Calculated properties

* HfZrO4 [Cmmm], La on Hf's site: HSE (remark: less sure for a partly filled d or f shell; a lower state may be missing; a charge may not be stable; the carriers may be the host's own; the host's gap may be too narrow; not checked against measurements) transition level above valence band (+1/0) 0.39 eV, transition level below conduction band (+1/0) 4.92 eV
* interstitial O in non-crystalline In-Ga oxide of metal ratio In:Ga = 1:2, at a site where it rests at charge 0 as a peroxide ion, with O bonded to Ga at 1.95 Å, In at 2.20 Å, and O bonded to Ga at 2.02 Å, In at 2.17 Å, Fermi level at the conduction band minimum, against ½O2: DD-PBE0 (remark: a learned potential made the glass; not checked against measurements, and a related check on crystals missed; a single hole may be bound too weakly; one site in one model) formation energy (charge -1) -0.84 eV